At the DFT (PBEsol) level, FeMnNi$_{4}$Pt$_{2}$ (space group P$\bar{4}$m2) shows a mean atomic volume of 11.9 A^3/atom.
According to RPA@r²SCAN, CaNaP (space group F$\bar{4}$3m) has a formation enthalpy of -0.96 eV per atom.
At the DFT-LDA level, HLaS (space group P$\bar{6}$m2) (at 6 GPa) shows a theoretical band gap E$_{g}$ of 1.70 eV.
According to SevenNet-l3i5 (machine-learned potential), O$_{3}$SbSr (space group C2/m) has a shear modulus (VRH average) of 42.39 GPa, a Young's modulus E in the Hill approximation of 113.9 GPa, a Poisson's ratio (Hill) of 0.343, a v$_{L}$ (polycrystal) of 5.542 km s⁻¹, a polycrystalline shear wave velocity of 2.708 km s⁻¹ and an elastic Debye temperature θ$_{D}$ of 369.0 K.
According to TPSS, SeTeZr (space group I2$_{1}$2$_{1}$2$_{1}$) (remark: doubtful: it includes the strain energy of another functional's geometry) has a formation enthalpy of -0.77 eV per atom.
At the SevenNet-0 (machine-learned potential) level, CSi$_{5}$Sn$_{2}$ (space group Cmm2) shows a formation enthalpy of 0.31 eV per atom.
At the SevenNet-l3i5 (machine-learned potential) level, CdHgS$_{2}$ (space group R3m) (+0.75% biaxial strain in the (10-10) plane) shows a mean atomic volume of 26.9 A^3/atom.
According to r2SCAN meta-GGA, PbSe2 (space group Pnma) has a theoretical band gap E$_{g}$ of 0.16 eV.